Calculated properties

Compound, System, Functional, Remark, Result
Zn substituted at the Ti position in non-crystalline Ti38B25N37, mean over sites, RPBE on r2SCAN geometries, not checked against measurements; a learned potential made the glass; sites were chosen for an easy hop of the host's atom, "binding energy with an adjacent titanium vacancy, positive when binding is favorable 0.29 eV"
Mg substituted at the Ti position in non-crystalline Ti47N33O20, mean over sites, PBEsol on r2SCAN geometries, not checked against measurements; a learned potential made the glass; sites were chosen for an easy hop of the host's atom, "binding energy with an adjacent titanium vacancy, positive when binding is favorable 0.12 eV; excess activation energy of vacancy-mediated hopping over Ti's own (hop barrier difference less vacancy binding) -0.78 eV"
Y on Ti's site in amorphous TiSi, mean over sites, r²SCAN, not checked against measurements; a learned potential made the glass; sites were chosen for an easy hop of the host's atom, "binding energy with an adjacent titanium vacancy, positive when binding is favorable 0.54 eV"
Bi substituted at the Ti position in non-crystalline TiB2, mean over sites, RPBE on r2SCAN geometries, not checked against measurements; a learned potential made the glass; some hops differ from the host atom's; sites were chosen for an easy hop of the host's atom, "binding energy with an adjacent titanium vacancy, positive when binding is favorable 1.09 eV"
Re on Ti's site in amorphous Ti47N33O20, mean over sites, r²SCAN, not checked against measurements; a learned potential made the glass; sites were chosen for an easy hop of the host's atom, "binding energy with an adjacent titanium vacancy, positive when binding is favorable 0.02 eV"